First-principles data

[DFT-PBE] tetragonal Al2CoCu (space group P4/mmm), ε_[110] = +0.8%, uniaxial: D(E) averaged from about 0.2 eV below to about 0.2 eV above EF = 0.499 states/eV per atom, average electron speed at the Fermi level = 4.311 10⁵ m/s
[SCAN] orthorhombic HfVSi4 (space group Amm2), under +6.75% shear between [100] and [010]: D(E) averaged from about 0.2 eV below to about 0.2 eV above EF = 0.499 states/eV per atom